atomic Cl adsorbed on fluorinated monoclinic HfO2(-111), with 18.3 F per nm², adsorbate loading of 0.76 per nm²; RPBE-D3//r²SCAN+rVV10 (remark: not checked against measurements; the surface is metastable, as it has a lower form; a bond of the surface opens); adsorption energy (negative if bound): -0.16 eV; ΔE_ads relative to ½ Cl2(g): 1.13 eV
clean Si(100)-p(2×2) surface with asymmetric dimers, N atom (bonded to H and 2 C, and to Si of the surface) of intact adsorbed HNMe2, coverage = 0.85/nm2; HSE06 ΔSCF on r²SCAN+rVV10 geometries (remark: not checked against measurements); core-level N 1s binding-energy shift (relative to N bonded to H and 2 C in gaseous HNMe2): 1.50 eV
β-Si3N4(0001) covered with OH (6.0 nm⁻²) and NH (6.0 nm⁻²), band of the bend of NH bonded to two Si (mixed with the antisymmetric Si-N stretch of NH bonded to two Si; the higher in wavenumber of 2 such; 9 modes per cell), lateral cell size 1.5 nm²; r²SCAN+rVV10 (remark: such values missed their lab check in r2SCAN+rVV10); harmonic wavenumber of the lowest mode in the band: 1186 cm-1; upper end of the band's harmonic frequency range: 1234 cm-1; harmonic vibrational frequency for an electric field normal to the surface: 1234 cm-1; ω_harm (E ∥ surface): 1188 cm-1
gaseous ZrHF, name: fluorohydridozirconium; ωB97M-V without VV10//ωB97X-D3(BJ) (remark: not checked against measurements); average static electronic dipole polarizability: 12.4 Å^3
GaN (gallium mononitride), antisite Ga on the N sublattice, charge +1, spin 3/2, about C3v symmetry, nucleus: Ga with 4 N at 1.92 to 1.96 Å, 4.94 Å from the atom with the most spin, mean of 3 alike; DD-PBE0 on HSE06 geometries (remark: the isotropic part lacks core polarization); isotropic hf interaction constant a of ⁶⁹Ga: 7.92 MHz; ⁶⁹Ga anisotropic hyperfine parameter b (A∥ = a + 2b): 1.41 MHz
[Au(OH)4]⁻ dissolved in water, S = 0 state in square-planar geometry; B3LYP-D4/C-PCM with no outer waters; Au–O(hydroxo) bond length: 2.002 Å
interstitial hydrogen in amorphous indium zinc oxide (In:Zn = 1:5), 150-atom model no. 5; HSE06 + transition-state theory with r²SCAN prefactors (remark: a learned potential made the glass; the activation energy is too high, to judge by measurements); E_a(D) of the defect (q = +1, 100–400 °C): 1.24 eV; log10 of the diffusion pre-exponential factor D_0 in cm²/s, charge state +1, 100 to 400 °C: -0.5
MoOCl4 + HCOOH → MoO(HCOO)Cl3 + HCl (gas-phase protonolysis); ωB97M-V//ωB97X-D3(BJ) (remark: this method missed its lab check on transition metals' reaction enthalpies); enthalpy change from reactants to products at 298 K: -3.5 kJ/mol; Gibbs free energy of reaction at 100 °C and 1 bar: 4.5 kJ/mol; Gibbs free energy of reaction at 200 °C and 1 bar: 6.5 kJ/mol; Gibbs free energy of reaction at 300 °C and 1 bar: 8.4 kJ/mol; Gibbs free energy of reaction at 400 °C and 1 bar: 10.1 kJ/mol
AlCl3 adsorbed on Pt(111), with a quarter layer of O in fcc hollows (2×2), coverage 0.94 per nm², intact; vdW-DF2; shortest Al(adsorbate)-O(surface) bond length: 1.84 Å
neutral Al atom interacting with a neutral Hf atom in vacuum, lowest electronic state found, relative to the separated-atom limit; scalar-relativistic PBE0 (remark: not checked against measurements; lacks spin-orbit coupling, which matters here); pair interaction energy at an interatomic distance of 0.9 Å: 173.8 eV; pair interaction energy at an interatomic distance of 1 Å: 114.1 eV; pair interaction energy at an interatomic distance of 1.1 Å: 75.06 eV; pair interaction energy at an interatomic distance of 1.2 Å: 49.19 eV; pair interaction energy at an interatomic distance of 1.3 Å: 32.24 eV; pair interaction energy at an interatomic distance of 1.4 Å: 21.24 eV
amorphous WO3 with 4.1 OH/nm² (model of the native oxide on W), reaction Hf(NMe2)4 → HfC8H24N4(H2)* (in which the surface's O-H bond parts, with what it took from the surface in brackets; Hf(NMe2)4 = tetrakis(dimethylamido)hafnium) at a full inhibitor layer of (dimethylamino)trimethylsilane (bound by SiMe3(NMe2) + H* → SiC3H9* + C2H7N; 2.7 per nm²), cell footprint 1.46 nm², gas pressure set to 10 Pa; transition-state theory on optB88-vdW//r²SCAN+rVV10 (remark: not checked against measurements; a higher saddle may lie on the way; from a constrained structure, not a true saddle; one patch of a glass that a learned potential made; the product can fall back, so it assumes a further step that takes 1 s; with estimated vibrations); log10(r_net / s⁻¹) per site at 150 °C, competing reactions neglected: -35.8; log10(r_net / s⁻¹) per site at 250 °C, competing reactions neglected: -32.6; log10(r_net / s⁻¹) per site at 350 °C, competing reactions neglected: -30.3
ZnO (zinc monoxide), complex formed by a H interstitial defect and Mg on the Zn site, charge +1, Cs symmetry, local vibrational mode: the 3rd highest of 7 found about its light atoms, a bend or wag of H across its bond to O; RPBE at r²SCAN's lattice; wave number within the harmonic approximation: 613 cm-1
tetragonal IrLaGe3 (I4mm, no. 107), r2SCAN-relaxed structure; r²SCAN + Boltzmann transport with a constant mean free path (remark: not checked against measurements); three-axis average of the transverse orbital MR at a field-mean free path product of 100 T nm: 0.82 %; three-axis average of the transverse orbital MR at a field-mean free path product of 1000 T nm: 29 %; three-axis-averaged longitudinal orbital magnetoresistance at Bλ = 100 T·nm: 0.42 %; three-axis-averaged longitudinal orbital magnetoresistance at Bλ = 1000 T·nm: 11 %
gaseous (tert-butylimido)tris(ethylmethylamido)tantalum (Ta(NtBu)(NEtMe)3), N atom (bonded to C and Ta), gas phase, single molecule; r²SCAN+rVV10; bond length d(N-C): 1.43 Å; bond length d(N-Ta): 1.78 Å
a regular Si-Si bond near the interface of SiO2 on Si0.75Ge0.25(001) strained to Si, 1.6 Å into the Si0.75Ge0.25 from interface 1, total charge 0, reaction: Si-Si + HCl → Si-Cl + H-Si; RPBE (remark: one path at one site in one model; more than one step, with one saddle converged; not checked against measurements); apparent activation energy relative to the separated neutral site and gas-phase HCl: 2.67 eV
GaAs (gallium monoarsenide), gallium–arsenic divacancy, ground-state configuration in each charge state; HSE06; relaxation volume in charge state -2 with the Fermi level at the valence band maximum: -24.7 Å^3; ΔV_rel (q = -2, E_F = E_C): -62.2 Å^3; min. slope of formation energy vs. (001) biaxial tensile strain across orientational variants of the defect, q = -2, E_F = VBM: 93 meV/%; max. slope of formation energy vs. (001) biaxial tensile strain across orientational variants of the defect, q = -2, E_F = VBM: 197 meV/%; lowest slope of formation energy vs. tensile strain among defect orientations, uniaxial stress along [110], charge -2, Fermi level at the valence band maximum: 40 meV/%; max. dE_f/dε over orientations (uniaxial stress ∥ [110], tensile ε > 0, q = -2, E_F = E_VBM): 150 meV/%
N on O's site in amorphous In-Ga oxide (In:Ga = 3:1), at an O site originally bonded to Ga at 1.85 Å, In at 2.17 Å, In at 2.31 Å, In at 2.32 Å; HISS (remark: a learned potential made the glass; not checked against measurements, and a related check on crystals missed; one site in one model); ΔE for filling V_O with ½N2 (q = 0 → -1, E_F = E_CBM, negative if favorable): -0.47 eV; ΔE for filling V_O with ½N2 (q = +2 → -1, E_F = E_CBM, negative if favorable): -1.17 eV
non-crystalline In–Ga–Zn oxide with [In]:[Ga]:[Zn] = 5:1:6, Zn atom (neighbours O at 1.89, 2.04, 2.15, 2.19 and 2.47 Å; H at 1.78 Å; nearest metal Zn at 2.50 Å; 1.78 Å from the defect) at interstitial H (charge 0; as H on metal; nearest metals Zn at 1.8 Å, Zn at 1.8 Å, Zn at 1.8 Å, In at 2.9 Å and Zn at 3.3 Å); HSE06 on r²SCAN geometries (remark: a learned potential made the glass; the structure isn't a minimum in HSE06; this form is never the stable one in HSE06); local s spin magnetization inside the PAW sphere: -0.006 electrons; n_p↑ − n_p↓ within the atomic PAW sphere: -0.006 electrons; net spin of d character in the atom's projector augmented-wave sphere: 0.054 electrons
amorphous In-Ga-Zn oxide (In:Ga:Zn = 4:1:1), O atom (of those within 4 Å) whose 1s level changes most at an O vacancy holding one H (charge -1; with two electrons trapped on metals); HSE06 ΔSCF on r²SCAN geometries (remark: not checked against measurements; a learned potential made the glass; most sites may ionize in a larger cell; some sites aren't minima in HSE06; some sites include a lasting rearrangement of the glass; most sites are probably less stable than at charge +1); dispersion (1 s.d.) of oxygen 1s core-level shifts among 10 sites: 0.33 eV
AlCl3 adsorbed on F-bearing α-quartz SiO2(0001) (9.7 F per nm²), adsorbed as the whole molecule, 0.70 per square nanometre; HSE06-D3//r²SCAN+rVV10 (remark: not checked against measurements; counts from the monomer, though the vapour can be largely dimers); adsorption energy (negative if bound): -0.69 eV
gas-phase dissociative ionization e⁻ + HfCl3(OEt) → HfCl2(OEt) + Cl⁺ + 2 e⁻; ωB97M-V//ωB97X-D3(BJ) (remark: not checked against measurements); thermodynamic threshold (T = 0 K): 18.30 eV
the reaction Ru(C6H6)(chd)* → Ru(cyclo[CH2CHCHCHCHCH])(C6H6)* + H* on Ru(0001) precovered with 5.0 O per nm², 1.59 nm² cell, chd: 1,3-cyclohexadiene; rev-vdW-DF2 (remark: this method missed its lab check on clean surfaces' barriers; any barrier to entering the layer is left out); E_a,app (from the gas-phase reactant): -0.26 eV
gaseous BCl; PBE0-D3(BJ); B-Cl bond distance, center to ligand: 1.717 Å; intrinsic atomic orbital charge on the central B: -0.04 e; net Bader charge on the B center: 0.76 e
cubic Rh (elemental rhodium) (Fm-3m, no. 225), Si_Rh at the unstable stacking fault along the 1/6[11-2] slip path on (111); r2SCAN (remark: not checked against measurements); segregation energy at the site closest to the fault plane (negative = bound): -0.126 eV; Δγ per 1% of sites (dilute random solution estimate): -9.8 mJ/m²
polar orthorhombic (Pca21) Hf0.5Zr0.5O2 with uncompensated vacancies on 1.56% of the O sites, (001) film at +2% biaxial strain, one quasi-random Hf16Zr16O63 cell; r²SCAN+rVV10; volumetric mass density: 8.038 g/cm³; effective polar phonon frequency ω_eff: 290 cm-1
gas-phase reaction HfCpH3 → HfCpH2 + H; CCSD(T)//PBE0-D3(BJ) (remark: not checked against measurements); DH_298 (bond dissociation enthalpy): 331.7 kJ/mol
Ge (germanium), complex formed by a F interstitial defect and a substitutional Al impurity, at the measured lattice, charge -2, atom: Ge with 3 Ge at 2.41 to 2.47 Å, 1 Al at 2.45 Å and 1 F at 2.81 Å, 2.4 Å from the defect; r2SCAN; ground-state q_Bader(Ge): -0.41 e; change in Ge Bader charge relative to the perfect crystal: -0.41 e
the gas-phase dissociative ionization e⁻ + AlCl3(AsH3) → AlCl3⁺ + AsH3 + 2 e⁻; PBE0-D3(BJ)//ωB97X-D3(BJ) (remark: not checked against measurements); thermodynamic threshold (T = 0 K): 11.91 eV
the gas-phase dissociative ionization e⁻ + Cu(NMe2)2 → Cu(NMe2)⁺ + NMe2 + 2 e⁻; ωB97M-V//ωB97X-D3(BJ) (remark: not checked against measurements; a structure keeps a stray imaginary mode); thermodynamic threshold (T = 0 K): 9.13 eV
wz-ZnO with a cation-site Sr concentration of 8.33%, no applied stress, one SQS realization with cell contents Zn44Sr4O48, uniformly poled (one domain); HSE06 (remark: not checked against measurements); piezoelectric modulus e33: 1.22 C m⁻²; piezoelectric modulus e31: -0.55 C m⁻²; piezoelectric modulus e15: -0.42 C m⁻²; e31,f: -1.19 C m⁻²
the reaction tmeda* → CH3N(CH3)CH2CHN(CH3)CH3* + H* on Si-terminated CoSi2(111), tmeda: tetramethylethylenediamine; optB88-vdW//rev-vdW-DF2 (remark: not checked against measurements); reaction energy at infinite separation of the adsorbed species: 0.16 eV
gaseous ZrCpMe, name: (cyclopentadienyl)(methyl)zirconium; ωB97M-V//ωB97X-D3(BJ) (remark: not checked against measurements; a ground state's spin is unsure); adiabatic electron affinity E_ea: 0.38 eV; negative-ion vertical detachment energy: 0.38 eV